A surface Mo atom (bonded to 10 Mo, and to 2 O of the adsorbate; 0.1 Å above the adsorbate-free surface's top heavy atom) beside intact adsorbed hexafluoroacetylacetone (enol) on clean Mo(110) surface (coverage 0.89 per nm²) was studied in PBEsol ΔSCF on r²SCAN+rVV10 geometries (remark: its lab check passed, but had no case like this), where its core-level Mo 3d5/2 binding energy (from the Fermi level, calibrated to one measured line) equals 228.01 eV and its core-level Mo 3d5/2 binding-energy shift (relative to the substrate's own line) equals 0.11 eV.